Crystal	Symmetry	Theory	Average nearest-neighbor distance at the 3-coordinate Rb site [Å]
MoRb2O2S2	C2/c	HSE06	2.993